crystal	space group	case	theory	remark	result
a-HfO2 (6.7 F/nm²)	-	C atom (bonded to H and 2 C; one of 3 alike) of intact adsorbed pyridine, coverage 0.84 per nm²	PBEsol ΔSCF on r²SCAN+rVV10 geometries	not checked against measurements; one small patch, and a learned potential made the glass; the surface is metastable, as it has a lower form	core-level C 1s binding-energy shift (relative to C bonded to H and 2 C in gaseous pyridine, 1.39 and 1.39 Å from its heavy neighbours) 0.10 eV
dried amorphous SiO2, with strained, exposed Si and 1.4 free OH per nm²	-	C atom (bonded to 2 O and C) of intact adsorbed EtCOOH, coverage 0.69 per nm²	PBEsol ΔSCF on r²SCAN+rVV10 geometries	not checked against measurements; one small patch, and a learned potential made the glass; the surface is metastable, as it has a lower form; at best metastable, as a reacted form is lower; less sure, as electrons probably drifted into a level that the hole pulls down	core-level C 1s binding-energy shift (relative to C bonded to 2 O and C in gaseous EtCOOH) 0.76 eV
α-Al2O3	R-3c	C–Ga defect pair (C_Al–Ga_Al), charge +1, atom: C with 3 O at 1.30 Å, part of the defect	r²SCAN ΔSCF	such values missed their lab check; less sure, as charge may have moved towards the hole	core-level C 1s binding-energy shift (relative to C on Al's site at charge +1) -0.03 eV; final-state (screening) part of the C 1s shift (relative to C on Al's site at charge +1) 0.01 eV
chlorine-passivated Si(100)-2×1 surface with a single Cl on every dimer atom	-	C atom (in C4H10Al; bonded to 3 H and C; one of 2 alike) of reacted AlEt3 (split into C4H10AlCl (with Cl from the slab, with no bond to the surface) and C2H5 (on Si)), coverage 0.85 per nm²	HSE06 ΔSCF on r²SCAN+rVV10 geometries	not checked against measurements; other products may be lower	core-level C 1s binding-energy shift (relative to C bonded to 3 H and C in gaseous AlEt3) -0.90 eV